At the BEEF-vdW on rescaled rev-vdW-DF2 geometries level, subsurface interstitial Cl under the Si-terminated Mo3Si(110) surface (1.5 Cl atoms/nm², most stable site 2.15 to 4.3 Å deep) (remark: the same calculation in rev-vdW-DF2 missed its lab check on pure metals) shows a reaction energy for HCl(g) → Cl(absorbed) + ½ H2(g) (negative if exothermic) of 7.55 eV and a ΔE vs. Cl(ads) of 8.45 eV.
According to HSE06 on r2SCAN geometries, InN (P63mc) with Te on 2.78% of the N sites (8.9×10²⁰ cm⁻³) (periodic array of neutral dopants, at the undoped r2SCAN lattice, no spin-orbit coupling) (remark: this method missed its lab check) has a calculated doping-induced change in the separation of the host-like conduction and valence band edges of -0.097 eV.
At the GGA-PBEsol level, the band of the antisymmetric N-C stretch of CH3 bonded to N (mixed with the rock of CH3 bonded to N; the higher in wavenumber of 2 such; 3 modes per cell) at the reacting site after the step N-H* + Hf(NMe2)4 → N-Hf(NMe2)3* + HNMe2 on amorphous Si3N4 with 4.3 NH2 and 4.3 NH per nm² (1.2 nm² cell) (remark: such values missed their lab check in r2SCAN+rVV10; one small patch, and a learned potential made the glass; the product may have lower forms) shows a harmonic band position averaged over modes with intensities as weights of 1163 cm-1.
According to r2SCAN meta-GGA, Mn interstitial in hydrogenated amorphous silicon nitride (a-SiN:H, 20 at.% H) (in the 0 charge state, mean over the most stable site of each cell) (remark: not checked against measurements; the glass is a bond-switching model; the guest binds to a flaw of the glass in some cells) has a solution energy relative to bulk Mn of 0.42 eV and a solution energy relative to a free Mn atom of -2.80 eV.
At the r2SCAN molecular dynamics level, one impact of a neutral 25 eV Ar atom on TiN(111), with a full layer of O in the places of the next N (normal incidence, impact parameter 0.46 Å to O (0.9 Å above the top) and 1.34 Å to Ti (at the top), slab at 0 K) (remark: not checked against measurements; one trajectory, not a mean) shows a number of slab bonds that remain broken of 0.00.
According to TASK, interstitial H near the interface of amorphous Al2O3 on SnO(001) (d = 0.4 Å from interface 1 into a-Al2O3, bonding: 1 O (q = +1), 1 Sn (q = -1)) (remark: one site in one model; its depth differs with its charge; the same calculation in HSE06 missed its lab check) has a +1/-1 trap level above the SnO valence band edge of 0.43 eV.
At the r2SCAN meta-GGA level, a substitutional Cd impurity at the Mo site in Mo3Al (space group Pm-3n) (chemical-potential range limited by precipitation of the pure elements or by vacancies forming spontaneously, without other compounds as competing phases) (remark: not checked against measurements) shows a solution energy of Cd under Mo-rich conditions, relative to bulk Cd of 2.66 eV and a solution energy of Cd under Al-rich conditions, relative to bulk Cd of 2.32 eV.
At the rev-vdW-DF2 level, an antiparallel bilayer of MoGe2N4 in AbBcBbA BaAcAaB stacking (site order: bottom to top, uppercase = anion) (remark: not checked against measurements) shows a vertical separation between the closest atomic planes of neighboring layers of 2.801 Å, an interlayer shear phonon frequency with the layers treated as rigid of 20.7 cm-1 and an interlayer breathing mode of rigid layers of 29.0 cm-1.
At the r2SCAN+rVV10 level, a bilayer of H-MoSTe (Te-Mo-S from the bottom) on MoSe2 midway between AbA BcB and AbA CaC stacking (stacking sequence read from the bottom up, capital letters denote anions, lattice-matched by strain) (remark: not checked against measurements) shows an energy difference ΔE with respect to the AbA BcB stacking order of 10.46 meV per unit cell, a vertical separation between the closest atomic planes of neighboring layers of 3.580 Å and a potential step (top vacuum minus bottom vacuum) of -1403.3 mV.
According to optB86b-vdW on r2SCAN geometries, a substitutional Co impurity at the Si site in MoSi2 (space group I4/mmm) (chemical-potential range limited by precipitation of the pure elements or by vacancies forming spontaneously, without other compounds as competing phases) (remark: not checked against measurements; may not be converged with the cell's size) has a solution energy of Co under Mo-rich conditions, relative to bulk Co of 1.39 eV and a solution energy of Co under Si-rich conditions, relative to bulk Co of 2.08 eV.
According to PBE0-D3(BJ) on r2SCAN+rVV10 geometries, the reaction Ti-O + HBr → Ti-Br + H-O of one molecule with one Ti-O bond in a-TiO2 (one bond selected for low ETS, r = 1.92 Å, CN(attacked Ti) = 5 O, CN(leaving O) = 3 Ti, θ(Ti–O–Ti) = 101° and 131° relative to the bond) (remark: a learned potential made the glass) has a calculated electronic gap of the cell at k = 0 before the gas molecule enters of 4.97 eV.
According to HSE06 on r2SCAN geometries, an In atom (bonded to 5 O; 3.75 Å from the defect) at interstitial H (charge -1; as H on metal; nearest metals In at 1.8 Å, In at 2.2 Å, Zn at 2.4 Å, Ga at 3.1 Å and Ga at 3.3 Å) in amorphous InGaZnO4 (remark: such values missed their lab check, which had only other elements; a learned potential made the glass; usually not the lowest form at this charge; includes a lasting rearrangement of the glass) has a QCC C_Q for In-115 of 256 MHz.